Calculated properties

Q: What does DFT-HSE06 give for radium beryllium arsenide (RaBe₂As₂) (space group No. 164)?
A: The computed direct gap Eg^dir is 0.75 eV and the computed band gap with SOC is 0.51 eV.